Compound	Space group	Case	Method	Remark	Result
amorphous Ga-Zn-O with Ga:Zn = 1:2	-	metal with a share of the trapped electrons at an O vacancy (charge 0)	LAK ΔSCF on r2SCAN geometries	not checked against measurements; a learned potential made the glass; some sites include a lasting rearrangement of the glass	Ga 2p XPS binding-energy shift from the element's average in the defect-free film (mean over 27 Ga-occupied sites) -0.36 eV; ΔE$_{B}$(Ga 2p) relative to the Ga average in the defect-free film (minimum of 27 Ga sites) -1.10 eV; Ga 2p BE shift vs. the defect-free film's Ga mean (highest of 27 sites occupied by Ga) 0.09 eV; Ga 2p binding energy shift scatter (1σ, 27 sites where the selected atom is Ga) 0.29 eV; mean Ga 2p binding energy of the 24 sites bound to 3 O minus that of all Ga atoms in the defect-free film -0.41 eV; mean Ga 2p binding energy of the 3 sites bound to 4 O minus that of all Ga atoms in the defect-free film -0.01 eV
freestanding ZrO$_{2}$ membrane with (111) faces and 6 cation layers, derived from the monoclinic P21/c polymorph	-	bare, doped with 1 Si for Zr per 49 Å² cell, dopants in the second cation layer	r2SCAN+rVV10	not checked against measurements	mean doping-induced bond-vector change in cation layer 1 from the dopant-side face 0.29 Å; mean doping-induced bond-vector change in cation layer 2 from the dopant-side face 0.35 Å; mean doping-induced bond-vector change in cation layer 3 from the dopant-side face 0.14 Å; mean doping-induced bond-vector change in cation layer 4 from the dopant-side face 0.07 Å; mean doping-induced bond-vector change in cation layer 5 from the dopant-side face 0.04 Å; mean doping-induced bond-vector change in cation layer 6 from the dopant-side face 0.02 Å
HNMe2 adsorbed on bare α-Al2O3(1-102)	-	coverage 0.82 per nm², intact	ωB97M-V//r2SCAN+rVV10	-	adsorption energy (negative if bound) -2.05 eV
m-HfO$_{2}$	-	Ba$_{\mathrm{Hf}}$-Nb$_{\mathrm{Hf}}$ pair, charge 0, spin 1/2, about C1 symmetry, nucleus: Hf with 7 O at 2.03 to 2.22 Å, 2.17 Å from the atom with the most spin	HSE06	this charge is never the stable one; the isotropic part lacks core polarization	¹⁷⁷Hf HFC principal value A$_{ii}$ (lowest in magnitude) -9.01 MHz; principal component of A(¹⁷⁷Hf) with the second-largest magnitude -9.37 MHz; ¹⁷⁷Hf HFC principal value A$_{ii}$ (greatest in magnitude) -10.8 MHz
Si(111) with OH chemisorbed on all top-layer Si atoms, one per atom	-	surface Si atom (bonded to 3 Si, and to C of the adsorbate; 1.6 Å below the adsorbate-free surface's top heavy atom) beside reacted InMe3 (split into C2H7InO (with OH from the slab, with no bond to the surface) and CH3 (on Si)), coverage 0.87 per nm²	PBEsol ΔSCF on r2SCAN+rVV10 geometries	its lab check passed, but had no case like this; an idealized termination; other products may be lower	Si 2p3/2 BE (vs. E$_{vac}$ of the adsorbate-free surface, one-point calibration to experiment) 103.87 eV; Si 2p3/2 chemical shift referenced to the substrate's own Si 2p3/2 line 0.12 eV
C	Fd-3m	Al on C's site next to N on C's site, charge -2, atom: Al with 1 N at 1.68 Å and 3 C at 1.78 to 1.87 Å, part of the defect	PBEsol ΔSCF on r2SCAN geometries	such values missed their lab check, which had only other elements; one k-point can split like atoms by about 0.3 eV	ΔE$_{B}$(Al 2p) relative to Al_C (q = -1) -0.46 eV
wurtzite GaN	-	S$_{\mathrm{N}}$-Sc$_{\mathrm{Ga}}$ pair, charge +1, atom: Sc with 4 N at 2.03 to 2.44 Å and 1 S at 2.48 Å, part of the defect	r2SCAN ΔSCF	such values missed their lab check, which had only other elements	ΔE$_{B}$(Sc 2p) relative to Sc_Ga (q = 0) 0.38 eV; Sc 2p BE shift due to initial-state effects, relative to the Sc-on-Ga defect at q = 0 0.48 eV; core-hole screening contribution to the Sc 2p binding-energy shift with respect to substitutional Sc_Ga with charge 0 -0.10 eV
(101)-oriented α-cristobalite SiO$_{2}$ with a single-silanol surface concentration of 4.9 × 10¹⁴ cm⁻²	-	Cl atom (bonded to W; one of 2 alike) of intact adsorbed WO2Cl2, coverage 0.61 per nm²	PBEsol ΔSCF on r2SCAN+rVV10 geometries	not checked against measurements	ΔBE(Cl 2p3/2) vs. Cl bonded to W in WO$_{2}$Cl$_{2}$(g) -1.23 eV
shorted ferroelectric capacitor of (001)-oriented ZrO$_{2}$ (space group Pca2_1) with SrO-terminated SrVO$_{3}$(001) electrodes	-	8 cation planes thick, cubic perovskite SrVO3 strained to fit the film, abrupt single-domain model, polarization counted from cubic fluorite	r2SCAN+rVV10	not checked against measurements; the electrode is strained by up to 6.3%; sensitive to spin	out-of-plane electric field E$_{z}$ inside the film (negative if antiparallel to P) 3.3 MV/cm
amorphous Hf2Si2O5N2	-	reaction Hf-O + NH3 → Hf-NH2 + H-O of one molecule with one Hf-O bond, at one 1.89 Å bond picked as typical, with the attacked Hf bonded to 3 O and 2 N, and the leaving O to 1 Si and 1 Hf at an angle of 157° to the bond	PBE0-D3(BJ) on r2SCAN+rVV10 geometries	barely checked against measurements; a learned potential made the glass; probably about 0.2 eV too low, to judge by coupled cluster on molecules; the search is unsure in glasses with a metal; the attacked bond doesn't fully break	ΔE‡ (relative to the separated gas molecule and glass) 1.82 eV; E$_{TS}$ − E(lowest state of the molecule beside the bond) 2.44 eV
polar orthorhombic (Pca21) Hf0.25Zr0.75O2 with Gd on 6.25% of the cation sites and compensating vacancies on 1.56% of the O sites	-	stress-free, one quasi-random Zr23Hf7Gd2O63 cell, single domain, axis 1 the long one and 3 along the polarization as counted from fluorite	r2SCAN+rVV10	not checked against measurements	elastic stiffness constant C$_{44}$ 84 GPa; elastic stiffness constant C$_{55}$ 79 GPa; elastic stiffness constant C$_{66}$ 114 GPa
the reaction CHCHCCHC* → CHCCHC* + CH* on Si-terminated HfSi(210) (axes b < c < a)	-	-	rev-vdW-DF2	not checked against measurements	ΔE$_{rxn}$ (species adsorbed separately) 0.69 eV
NW	Pm-3m, no. 221	oxygen trapped by the tungsten vacancy	r2SCAN+rVV10 on rescaled r2SCAN geometries	not checked against measurements; the lowest interstitial has a host atom off its site, which may take a high barrier to reach; in the undisturbed crystal it would dissolve less, bind to vacancies much more strongly and perhaps move faster	log10 of the vacancy concentration per host atom required to trap 50% of the O at 100 °C -32.5; log10 of the vacancy concentration per host atom required to trap 50% of the O at 400 °C -18.3; log10 of the vacancy concentration per host atom required to trap 50% of the O at 800 °C -11.7
rutile O$_{2}$Ti	P4$_{2}$/mnm, no. 136	point defect Ag$_{\mathrm{Ti}}$, charge -2, spin 1/2, about C2h symmetry, nucleus: Ti with 6 O at 1.87 to 2.05 Å, 3.49 Å from the atom with the most spin, mean of 2 alike	DD-PBE0 on HSE06 geometries	-	N↑ − N↓ in the atom's Voronoi cell 0.014 electrons
bare NiSi(010), in the setting Pnma, whose b is the shortest axis	-	surface Ni atom (bonded to H and 4 Si, and to Si of the adsorbate; 0.2 Å above the adsorbate-free surface's top heavy atom) beside intact adsorbed SiH2(NEt2)2, coverage 0.44 per nm²	PBEsol ΔSCF on r2SCAN+rVV10 geometries	its lab check passed, but had no case like this; the thin slab distorts; the surface is metastable, as it has a lower form	Ni 2p3/2 chemical shift referenced to the substrate's own Ni 2p3/2 line 0.00 eV
amorphous indium gallium zinc oxide with an atomic ratio of In:Ga:Zn = 5:1:3	-	O atom (bonded to 3 In and 1 Zn; 2.57 Å from the defect) at an O vacancy with one H 3.7 Å away (charge +1; as H on metal; the missing O was bonded to 3 In and 1 Zn; the metals nearest to the vacant site are Zn at 1.6 Å, In at 2.1 Å, In at 2.6 Å, Zn at 3.0 Å and In at 3.0 Å)	r2SCAN	not checked against measurements; a learned potential made the glass; without the cell's charged background, about 0.2 eV higher per unit of positive charge; with the core hole its sign may differ	initial-state O 1s core-level binding energy shift relative to the O average in the defect-free film 0.19 eV; O 1s binding energy shift without final-state effects, relative to the same atom in the absence of the defect 0.09 eV
polar Pca2₁ HfO$_{2}$ containing Ag on 6.25% of cation sites together with compensating O-site vacancies on 4.69% of O sites	-	stress-free, one quasi-random Hf30Ag2O61 cell, lowest unconstrained path found for polarization reversal in 32 formula units	PBEsol	not checked against measurements	barrier height for polarization switching 17.8 meV per formula unit
Zn$_{0.67}$Mg$_{0.33}$O with 2.08% of anion sites occupied by Se, in the layered hexagonal form held flat	-	stress-free, one quasi-random Zn32Mg16O47Se cell	r2SCAN+rVV10	-	effective coordination number around Zn 4.4; mean interatomic distance from Zn to its bonded neighbors 2.033 Å; effective coordination number around Mg 4.7; mean interatomic distance from Mg to its bonded neighbors 2.031 Å; effective coordination number around O 4.5; mean interatomic distance from O to its bonded neighbors 2.031 Å
bare Ru(0001) slab	-	C atom (bonded to H, 2 C and Zr, and to Ru of the surface) of intact adsorbed ZrCp(NMe2)3, coverage 0.99 per nm²	r2SCAN ΔSCF on r2SCAN+rVV10 geometries	not checked against measurements; partly dissociated, with a bond stretched by over 18%	core-level C 1s binding-energy shift (relative to C bonded to H, 2 C and Zr in gaseous ZrCp(NMe2)3, after adding the adsorbate-free surface's work function) -0.31 eV; initial-state part of the C 1s shift (relative to C bonded to H, 2 C and Zr in gaseous ZrCp(NMe2)3, after adding the adsorbate-free surface's work function) 2.16 eV; final-state (screening) part of the C 1s shift (relative to C bonded to H, 2 C and Zr in gaseous ZrCp(NMe2)3, after adding the adsorbate-free surface's work function) -2.47 eV
aqueous SiF$_{3}$-CH$_{2}$Si(OH)$_{3}$ + F⁻ reaction (Si-C cleavage, SiC or SiCO cluster model)	-	3 further explicit waters, etchant at 1 mol/L, associative path	ωB97M-V/SMD//B3LYP-D4	this method missed its lab check	activation free energy at 25 °C (largest rise from the reactants or any earlier minimum, on or off the pathway) 121.5 kJ mol⁻¹; log₁₀(k$_{TST}$/s⁻¹) per bond (25 °C, [etchant] = 1 M) -8.5; per-bond log_10(k$_{TST}$/L mol⁻¹ s⁻¹) at 25 °C in the dilute limit -4.7
a free-standing (001) film of 6 cation layers cut from monoclinic (P21/c) ZrO2	-	2×1 cell, bare, doped with 2 Ga for Zr and 1 O vacancy per 54 Å² cell, dopants in the second cation layer	LDA on r2SCAN+rVV10 geometries	the same calculation in r2SCAN+rVV10 missed its lab check; the doped film is only metastable; the doped film is only metastable with the dopants in the middle	E$_{seg}$ of Ga from mid-film, negative = favorable -0.229 eV per Ga
HfSe$_{2}$-supported SnSSe layer (S-Sn-Se bottom to top) in AbC BcA registry	-	sites lettered from the bottom, anions in capitals, strained to a common lattice	HSE06-D3(BJ) on r2SCAN+rVV10 geometries	not checked against measurements	electrostatic potential offset between vacuum plateaus (top minus bottom) 241.2 mV
TaN	Fm-3m	free-standing 0.65 nm diameter [111] nanowire, 24 atoms per repeat, as Ta12N12, 300 K, current along the wire	PBEsol + non-self-consistent spin-orbit coupling on rescaled r2SCAN geometries	not checked against measurements; partly reconstructed from the ideal cut; functionals differ widely on its moments; gapped, so only thermal carriers conduct and the value is very unsure	ballistic Landauer conductance 0.0465 G₀; area-normalized ballistic conductance 0.0109 ×10¹⁵ S/m²; conductance per unit cross section relative to bulk in the ballistic limit 0.0067; conductivity relative to bulk at the same constant relaxation time 0.0006
amorphous In-Ga oxide (In:Ga = 1:1)	-	In atom (bonded to 5 O; 2.70 Å from the defect) at interstitial H (charge -1; as a hydroxyl; nearest metals Ga at 2.4 Å, In at 2.7 Å, In at 2.8 Å, Ga at 3.0 Å and Ga at 3.1 Å)	r2SCAN	not checked against measurements; a learned potential made the glass; it may ionize in a larger cell; metals trap two of the electrons, and in HSE06 such forms are almost never as stable as charge +1; without the cell's charged background, about 0.2 eV higher per unit of positive charge; with the core hole its sign may differ	initial-state In 1s core-level binding energy shift relative to the In average in the defect-free film 0.36 eV; In 1s binding energy shift without final-state effects, relative to the same atom in the absence of the defect 0.28 eV
fcc Cu Σ5(210)[001] symmetric tilt grain boundary with substitutional W	-	one W atom per 0.14 nm² of boundary, pulled along its normal at 0 K with the lateral lattice held, 30-site bicrystal 3.6 Å across at its narrowest with boundaries 12 Å apart	RPBE	not checked against measurements	change in ideal tensile strength relative to the clean grain boundary 12.1 %
gas-phase formation of Si(NH$_{2}$)$_{4}$ and CH$_{4}$ from Si(CH$_{3}$)(NH$_{2}$)$_{3}$ and NH$_{3}$ by protonolysis	-	-	transition-state theory with Eckart tunneling on r2SCAN-D4//ωB97X-D3(BJ)	the same calculation in ωB97M-V missed its lab check on rates	log10 of the high-pressure-limit rate constant (cm³ molecule⁻¹ s⁻¹) at 100 °C -37.6; log10 of the high-pressure-limit rate constant (cm³ molecule⁻¹ s⁻¹) at 200 °C -32.7; log10 of the high-pressure-limit rate constant (cm³ molecule⁻¹ s⁻¹) at 300 °C -29.4; log10 of the high-pressure-limit rate constant (cm³ molecule⁻¹ s⁻¹) at 400 °C -27.1
zincblende InP	F-43m, no. 216	point defect Li$_{\mathrm{In}}$, charge -2, atom: In with 4 P at 2.52 to 2.58 Å, 4.1 Å from the defect	r2SCAN	-	QTAIM atomic charge of In in the ground state 0.81 e; Bader charge difference Δq of In (defective minus pristine crystal) -0.01 e
the reaction BHOC(CH3)(CHC(CH3)(O))* → BOC(CH3)(CHC(CH3)(O))* + H* on Ir(100)	-	-	rev-vdW-DF2	the saddle is mainly another motion than the bond's breaking	breaking B-H bond distance at the TS 1.23 Å; ν‡ (magnitude of the imaginary frequency, fixed slab) 246 1/cm; transition-state net Bader charge of the adsorbate -0.23 e; ZPE correction to the forward barrier -0.05 eV
a single Pt adatom at a close-packed step of Nb(110)	-	-	r2SCAN+rVV10	this method missed its lab check on barriers; the program warned about an electronic state; the slab's magnetism may be an artefact	terrace hopping barrier, upper terrace 0.558 eV; hopping barrier for interlayer transport down the step, measured from the upper-edge site 1.088 eV; additional step-edge barrier for hopping down, taken as descent saddle energy minus terrace saddle energy 0.705 eV; step-edge exchange barrier for downward transport, referenced to the adatom at the upper edge 0.557 eV; ES barrier for descent by exchange, E$_{saddle}$(step) − E$_{saddle}$(terrace) 0.174 eV
sodium- and aluminum-codoped wurtzite ZnO, with 25% and 25% of cation sites occupied, respectively	-	stress-free, one quasi-random Zn24Na12Al12O48 cell, single domain	r2SCAN+rVV10	-	electronic (clamped-ion) part of the piezoelectric coefficient e33 -0.37 C m⁻²; internal-strain contribution to the piezoelectric constant e33 1.69 C m⁻²; clamped-ion C33 288 GPa
metal-insulator-metal stack (amorphous SiO$_{2}$, TiN(001) electrodes, O excess of 1.7 atoms/nm²)	-	O atom (bonded to 2 Si at 1.64 to 1.76 Å and 1 Ti at 2.17 Å; 3.0 Å from the defect's centre; 2.1 Å into the amorphous SiO2 from the electrode's outer plane) at H on O's site (2.0 Å into the amorphous SiO2 from the electrode's outer plane) in a stack	LAK ΔSCF on r2SCAN geometries	atoms' shifts narrowly missed their lab check; one small model of the interface; the shift's zero is unsure by a few tenths of an eV	O 1s XPS chemical shift from the mean binding energy 3–5.5 Å from the metal electrode in defect-free amorphous SiO$_{2}$ -0.03 eV
m-O$_{2}$Zr	-	Cl$_{\mathrm{O}}$-F$_{\mathrm{O}}$ pair, charge -1, spin 1/2, on the O site with 3 Zr at a mean 2.09 Å and the O site with 3 Zr at a mean 2.09 Å, about C1 symmetry, nucleus: Zr with 6 O at 2.09 to 2.37 Å and 1 Cl at 2.49 Å, with the most spin	DD-PBE0 on HSE06 geometries	this charge is never the stable one	N↑ − N↓ in the atom's Voronoi cell 0.319 electrons